Simulation summary

When a Mg atom occupying a W lattice site (Mg_W) in β-WO3 (space group No. 60) (1 in 8) is calculated with DFT (r2SCAN), the lattice constant a is 7.893 Å, the lattice constant b is 7.424 Å, the lattice constant c is 7.496 Å, the mean distance from the doped site to its 6 nearest neighbours is 2.001 Å and the change in volume per atom is 0.801 %. When an ultrathin sheet of HfZrS2Se2 is calculated with DFT (r2SCAN), the electron affinity is 5.0 eV. We ran DD-r²SCANH on a neutral missing Na atom (V_Na) (site 1 of 4) in Na4CoO4 (space group No. 2) (36-atom cell) (remark: not the ground state) and found that its calculated widest gap near the Fermi level is 2.110 eV, its calculated gap between filled and empty levels is 1.413 eV, its net spin moment of the cell is 21 μB and its largest spin moment on one atom is 3.299 μB. We ran SG4 on Ag substituting for Rh in Mg3Rh2PdIn3 (space group P-62m) (1 in 6) and found that its density of states within about 0.4 eV of the Fermi level is 0.431 states/eV per atom. When the (110) surface of Sc4Rh3Cu (space group No. 123) (9.0 Å film) is calculated with DFT (PBEsol), the density of states within about 0.2 eV of the Fermi level is 0.677 states/eV per atom. We ran hybrid DFT (HSE06) on the (11-20) surface of YScSb2 (space group No. 164) (12.6 Å film) and found that its calculated band gap is 0.0 eV. We ran DFT (PBEsol) on the (100) surface of WPtNi2 (space group I-4m2) (7.3 Å film) and found that its work function is 5.2 eV. When L10 CoPt (space group P4/mmm) is calculated with PBEsol+DMFT, the calculated band gap is 0.0 eV. Experiment gives CoPt (phase not stated) a band gap of 0 eV (metallic, no gap). We ran DFT (r2SCAN) on Rb4K2Fe2O5 (space group No. 8) and found that its largest spin moment on one atom is 3.254 μB. We ran MS-PBEl on a vanadium atom occupying a Ta lattice site in TiTaMo2 (space group No. 123) (1 in 8) and found that its density of states within about 0.4 eV of the Fermi level is 1.185 states/eV per atom. We ran vdW-DF-C09 on the (10-10) surface of Rh3Cu (space group No. 166) (7.7 Å film) and found that its work function is 4.9 eV. When Mn substituting for Ru in RuCo2Al3 (space group P4/mmm) (1 in 4) is calculated with vdW-DF-cx, the density of states within about 0.4 eV of the Fermi level is 0.525 states/eV per atom, the spin polarisation near the Fermi level is -13.92 %, the net spin moment of the cell is 2.825 μB and the largest spin moment on one atom is 2.717 μB. When a Co atom occupying an Ir lattice site (Co_Ir) (site 2 of 2) in Mg2Ir3Zn3 (space group No. 38) (1 in 9) is calculated with DFT (PBEsol), the density of states within about 0.4 eV of the Fermi level is 0.575 states/eV per atom, the spin polarisation near the Fermi level is -18.95 %, the net spin moment of the cell is 1.074 μB and the largest spin moment on one atom is 1.120 μB. We ran hybrid DFT (HSE06) on Ag2MnSnS4 (space group No. 82) and found that its calculated widest gap near the Fermi level is 1.800 eV, its calculated gap between filled and empty levels is 1.800 eV and its largest spin moment on one atom is 4.421 μB. When Ag2MnSnS4 (monoclinic) is measured, the band gap is 2.0 eV. When Cd substituting for Zn (site 2 of 3) in HgZn3Se2Te2 (space group R3m) (1 in 12) is calculated with MACE-MPA-0 (machine-learned potential), the substitution energy is -0.1 eV. When the (100) surface of CaNi2Ga2 (space group No. 139) (4.1 Å film) is calculated with DFT (r2SCAN), the surface energy is 1.2 J/m². When the (100) surface of Y3Rh (space group No. 62) (3.5 Å film) is calculated with PET-OMAD-S (machine-learned potential), the surface energy is 1.2 J/m². We ran DSH on a neutral Se vacancy in MgCd2ZnSe4 (space group P-42m) (32-atom cell) and found that its calculated widest gap near the Fermi level is 2.731 eV and its calculated gap between filled and empty levels is 2.731 eV. We ran DFT (PBEsol) on ScHfZr2 (space group Pnma) and found that its density of states within about 0.4 eV of the Fermi level is 1.022 states/eV per atom. When InAlSe3 (space group No. 36) is calculated with HSE06+D3(BJ), the calculated band gap is 2.0 eV. We ran DFT (r2SCAN) on the (100) surface of NaMg2InSe4 (space group I-42m) (15.6 Å film) and found that its calculated band gap is 1.6 eV. When CsFeI2Br (space group No. 12) is calculated with HISS (remark: doubtful: it relaxed to a cell whose proportions differ from the given one's by over 8%), the calculated band gap is 4.3 eV. We ran hybrid DFT (HSE06) on a Eu atom occupying a Ca lattice site (Eu_Ca) in CaPd6Bi (space group No. 123) (1 in 4) and found that its density of states within about 0.4 eV of the Fermi level is 0.354 states/eV per atom, its spin polarisation near the Fermi level is 26.43 %, its net spin moment of the cell is 6.901 μB and its largest spin moment on one atom is 6.837 μB. We ran SevenNet-0 (machine-learned potential) on Rh2Co3 (space group No. 139) and found that its lowest optical phonon at the zone centre (negative if imaginary) is 91.12 cm⁻¹. We ran HSE12s on a thin (100)-oriented layer of AgIn (about 13 Å thick (on the ordered crystal's own axes), with Al for the outermost In) (remark: doubtful) and found that its density of states within about 0.2 eV of the Fermi level is 0.251 states/eV per atom. When the (100) surface of Mg5LaY2 (space group No. 139) (7.9 Å film) is calculated with HISS (remark: doubtful: it includes the strain energy of another functional's geometry), the surface energy is 1.0 J/m². We ran PET-OMat-S (machine-learned potential) on the (001) surface of lacunar spinel V4GeSe8 (space group No. 216) (5.0 Å film) and found that its surface energy is 0.2 J/m². When Sr2La4Sn3O2 (space group No. 139) is calculated with DFT (PBEsol), the volume is 29 Å³ per atom. When the (11-20) surface of LiYPo2 (space group No. 166) (13.1 Å film) is calculated with HSE12 (remark: doubtful: it includes the strain energy of another functional's geometry), the surface energy is 0.5 J/m². We ran hybrid DFT (HSE06) on PtRhNiAl3 (space group No. 139) and found that its calculated band gap is 0.0 eV. When Zr2Ti3CrN6 (space group C2/m) is calculated with hybrid DFT (HSE06), the largest spin moment on one atom is 2.587 μB. We ran DFT (PBEsol) on the (001) surface of Ta4WC5 (space group No. 139) (11.0 Å film) and found that its density of states within about 0.2 eV of the Fermi level is 0.352 states/eV per atom.